Calculated properties

- La2Ni4GaP3(001) (No. 115), terminated by a half layer of Ni over La: r2SCAN work function 3.47 eV
- ErPtAl (Pnma), (101) surface, ending in ErPt over Er: r2SCAN surface energy 1.44 J/m2
- monoclinic HfO2 (P21/c), Na on Hf's site: HSE06 transition level above valence band (+1/0) 0.62 eV, transition level below conduction band (+1/0) 5.10 eV, transition level above valence band (0/-1) 1.45 eV, transition level below conduction band (0/-1) 4.27 eV, transition level above valence band (-1/-3) 1.57 eV, transition level below conduction band (-1/-3) 4.15 eV
- YNi4Al8(110) (No. 139), terminated by 2 Al over 2 Al and 2 Ni: r2SCAN work function 4.29 eV
- AgB4O6F(001) (No. 5), terminated by F over B: r2SCAN tensile surface stress averaged over directions -0.1 N/m
- CuSeO4·5H2O(001) (No. 2), terminated by a half layer of Cu over O, from the bulk band edges: r²SCAN+rVV10 electron affinity 4.89 eV
- HfZrO4 (No. 7), Sr(Hf)–Mg(Hf) center, ordered alloy structure: HSE06 (remark: the host may rearrange around Mg_Hf(0)) binding energy (positive if they attract) (Mg_Hf(0) + Sr_Hf(0) → Mg_Hf–Sr_Hf(0)) 1.35 eV
- Ti5CuSb3(10-11) (No. 193), terminated by a half layer of Ti2Cu over Sb: r2SCAN tensile surface stress averaged over directions 1.6 N/m